When Mg₅BaAs₄ (P3̄m1) is calculated with HSE06, the calculated energy gap is 1.38 eV.

We ran r2SCAN on Sc4Ir5Al (P4/mmm) and found that its lightness in the CIE L*a*b* color space is 78, its a* (CIELAB colour) is -1, its CIE b* is 17 and its colour coordinate C* (CIELAB) is 17.

When HgZrAs₂O₈ (C2/m) is calculated with HSE06, the calculated smallest direct gap is 4.96 eV, the calculated E_g (with SOC) is 4.71 eV and the calculated minimum direct band gap with spin-orbit coupling is 4.97 eV.

When Sn5As4P (I4/mmm) is calculated with r2SCAN, the mean atomic volume is 23.3 Å^3/atom.

When Ta₂Zr₃Ge₃ (P6₃/mcm) is calculated with r2SCAN, the Drude plasma energy ħΩ_p is 2.62 eV, the RMS Fermi velocity is 3.00 ×10⁵ m/s, the ρ_0λ product is 24.5 ×10⁻¹⁶ Ω m², the minimum plasma frequency is 2.02 eV, the maximum plasma frequency is 3.54 eV and the resistivity–mean free path product along the best axis is 16.4 ×10⁻¹⁶ Ω m².

When Pt₂PdYSi₂ (P3̄m1) is calculated with r2SCAN, the principal component of the electric field gradient at the yttrium site is -1.65 ×10²¹ V/m², the Y quadrupolar asymmetry parameter η_Q is 0.00, the principal component of the electric field gradient at the palladium site is 1.85 ×10²¹ V/m², the Pd quadrupolar asymmetry parameter η_Q is 0.00, the absolute value of the nuclear quadrupole coupling constant of palladium is 29.5 MHz and the highest zero-field quadrupole resonance frequency of the Pd nuclei is 8.84 MHz.

When the Mössbauer hyperfine parameters of 119Sn in SnTi₅ (P6̄2m) is calculated with r2SCAN, the δ_IS (Sn, rel. to CaSnO₃ or SnO₂) is 1.51 mm/s, the quadrupole splitting ΔE_Q of Sn is 0.19 mm/s, the principal component of the electric field gradient at the tin site is -2.26 ×10²¹ V/m² and the Sn quadrupolar asymmetry parameter η_Q is 0.00.

We ran r²SCAN+rVV10 on InCa₃As₃ (Pnma) and found that its Pugh ratio (K/G) is 1.59, its longitudinal sound velocity is 4.64 km s⁻¹, its transverse acoustic velocity is 2.71 km s⁻¹, its mean sound velocity v_m is 3.01 km s⁻¹, its θ_D is 304 K and its κ_min is 0.65 W/m·K.

We ran r²SCAN+rVV10 on UPa₃Cs₄S₁₂ (Im3̄m) and found that its mean atomic volume is 29.0 Å^3/atom.

We ran r2SCAN on Cu₂Ba₃Si₄ (C2/m) and found that its principal component of the electric field gradient at the copper site is 6.43 ×10²¹ V/m², its Cu quadrupolar asymmetry parameter η_Q is 0.29, its absolute value of the nuclear quadrupole coupling constant of copper is 34.2 MHz and its highest zero-field quadrupole resonance frequency of the Cu nuclei is 17.3 MHz.

We ran HSE06 on NiPtTeO6 (P42nm) and found that its calculated smallest direct gap is 2.22 eV and its calculated E_g (with SOC) is 2.22 eV.

We ran r²SCAN+U on PuCrCsO₆ (Imma) and found that its electron occupation of the 5p subshell per cesium atom is 5.9, its cesium 5p band centre (filled states only, Fermi level at zero) is -7.26 eV, its electron occupation of the 3d subshell per chromium atom is 3.9, its chromium 3d band centre (filled states only, Fermi level at zero) is -3.72 eV, its electron occupation of the 6d subshell per plutonium atom is 1.6 and its plutonium 6d band centre (filled states only, Fermi level at zero) is -4.39 eV.